{"formula": "triclinic C10H12N2Te4", "sg": "P-1, no. 2", "xc": "HSE06+D3(BJ)", "remark": "doubtful: it includes the strain energy of another functional's geometry", "energy of formation [eV per atom]": 0.10}